tetragonal SiO₂ (silica) (P4₁2₁2), under 6 GPa pressure by DFT (PBEsol) => enthalpy relative to the I4/mmm phase -180.5 meV per atom
tetragonal Al₂Cu (P4/mmm), under 9 GPa pressure by revTPSS (remark: doubtful: it includes the strain energy of another functional's geometry) => enthalpy relative to the I4/mmm phase 190.6 meV per atom
V2Se5 (Pbam), at 3 GPa by PET-OMat-S (machine-learned potential) => enthalpy relative to the I4/mmm phase -255.1 meV per atom
monoclinic V₂O₅ (vanadium pentoxide) (P2/m), under 5 GPa pressure by r2SCAN+rVV10 (remark: doubtful: it includes the strain energy of another functional's geometry) => enthalpy relative to the I4/mmm phase -208.0 meV per atom